[GGA-PBEsol] Mg3WRh4 in I4/mmm: elastic tensor component C33 = 226.9 GPa, elastic tensor component C44 = 93.01 GPa, Voigt-Reuss-Hill Poisson ratio ν_VRH = 0.280, polycrystalline longitudinal sound velocity = 5.385 km/s, transverse sound velocity vt of the polycrystalline aggregate = 2.974 km/s, elastic Debye temperature θD = 404.1 K
[GGA-PBEsol] Ta-Mo compound TaMo5 in P-3m1 (remark: without LO-TO splitting): highest-frequency Γ mode without LO–TO splitting = 242 cm⁻¹
[rVV10] TaMoSe2Te2 in P3m1, As-on-Te substitution (As(Te)) (site 1 of 4), 1/12 substitution: a = 3.541 Å, lattice constant c = 26.95 Å, avg. dopant–NN distance (3 neighbors) = 2.596 Å, relative change in mean atomic volume = -1.183 %
[PBEsol+DMFT] Ta3FeIr4 in Cmmm: calculated E_gap = 0.00 eV
[r²SCAN] Mg-Ni-Au compound Mg4NiAu2 in R-3m, (10-10) surface plane, 5.2 Å thick film: mean nearest-neighbor separation = 2.611 Å, film thickness t from the outermost nuclear positions = 4.058 Å, minimum nearest-neighbour distance = 2.503 Å
[r²SCAN] Ba3Y2MoO9 (barium yttrium molybdenum oxide) in P-3m1, neutral Y-on-Ba antisite (Y(Ba)) (site 1 of 2), 30-atom host supercell: total spin magnetic moment of the cell = 1 μ_B, maximum local spin moment = 0.307 μ_B
[GGA-PBEsol] Rh2Pt in I4/mmm, neutral Pt-on-Rh antisite, 27-atom cell, Pt-rich: defect formation energy = -0.02 eV
[PET-OMat-S (machine-learned potential)] Mn-Pt compound MnPt5 in Cmmm: G_Hill = 62.19 GPa, Young's modulus (Voigt–Reuss–Hill average) = 168.3 GPa, Voigt-Reuss-Hill Poisson ratio ν_VRH = 0.353, polycrystalline longitudinal sound velocity = 3.835 km/s, transverse sound velocity vt of the polycrystalline aggregate = 1.828 km/s, elastic Debye temperature θD = 246.5 K
[PET-OMat-S (machine-learned potential)] LaIrGe2Si in I4mm, neutral Si-on-Ge antisite (Si(Ge)), 25-atom cell, μi = μi(pure element): defect formation energy = -0.21 eV
[HISS] HfTiMo2N4 (hafnium titanium molybdenum nitride) in C2/m: near-Fermi-level density of states (DOS, window half-width ≈ 0.2 eV) = 0.298 states/eV per atom
[r²SCAN] AgTlO2 (silver thallium oxide) in R-3m: near-Fermi-level density of states (DOS, window half-width ≈ 0.2 eV) = 0.221 states/eV per atom, average Fermi velocity = 2.094 10⁵ m/s
[rVV10] Pd-Ag compound Pd4Ag in Immm: calculated E_gap = 0.00 eV